compound  symmetry  case  theory  remark  change in the rigid work of separation per Al atom (from the pure crystal's) [eV]  peak traction (in rigid separation, estimated at r2SCAN's peak opening) [GPa]  relative change in the peak traction (from the pure crystal's, estimated at r2SCAN's peak opening) [%]
molybdenum  Im-3m, #229  (100) cleavage through a layer of substitutional Al on Mo sites, aluminum sheet concentration 2.52/nm², equivalent to 1 in every 4 primitive planar cells, neutral supercell, split at an interlayer distance of 1.58 Å  PBEsol on rescaled r2SCAN geometries  not checked against measurements; may be of another magnetic state  -1.50  40.3  -4.4
cobalt disilicide  Fm-3m, #225  (111) cleavage through a layer of substitutional Al on Si sites, fluorite prototype, 2.05 Al/nm² or 1 per 4 primitive cells in the plane, uncharged cell, cleavage between planes with d = 1.53 Å, Si outermost on both fracture surfaces  RPBE on rescaled r2SCAN geometries  not checked against measurements  0.17  24.6  -2.3